DFT results

We ran r2SCAN on Na2MgHgF6 in R3 (+1% uniaxial strain along [1-100]) and found that its volume per atom is 13.3 Å³/atom.